| Crystal | Space group | Functional | Result |
|---|---|---|---|
| Ni7AlSn2As2 | I4/mmm | r²SCAN | electrons per atom (filled shells, Ni 3d) 8.9; band centre from the Fermi level (filled shells, Ni 3d) -1.94 eV; electrons per atom (filled shells, Al 3p) 2.5; band centre from the Fermi level (filled shells, Al 3p) -3.99 eV; electrons per atom (filled shells, Sn 5s) 1.6; band centre from the Fermi level (filled shells, Sn 5s) -7.18 eV |
| Er2Ni2Pb | Cmmm | r²SCAN | electrons per atom (filled shells, Er 5d) 2.2; band centre from the Fermi level (filled shells, Er 5d) -2.45 eV; electrons per atom (filled shells, Ni 3d) 8.9; band centre from the Fermi level (filled shells, Ni 3d) -1.96 eV; electrons per atom (filled shells, Pb 6s) 1.5; band centre from the Fermi level (filled shells, Pb 6s) -9.07 eV |
| NbW5 | Cmmm | r²SCAN | electrons per atom (filled shells, Nb 4d) 4.3; band centre from the Fermi level (filled shells, Nb 4d) -2.62 eV; electrons per atom (filled shells, W 5d) 4.9; band centre from the Fermi level (filled shells, W 5d) -2.87 eV |
| EuOsRhSi2 | I-4m2 | r²SCAN | electrons per atom (filled shells, Eu 5d) 1.8; band centre from the Fermi level (filled shells, Eu 5d) -3.50 eV; electrons per atom (filled shells, Eu 4f) 6.7; band centre from the Fermi level (filled shells, Eu 4f) -0.42 eV; electrons per atom (filled shells, Os 5d) 7.2; band centre from the Fermi level (filled shells, Os 5d) -2.72 eV |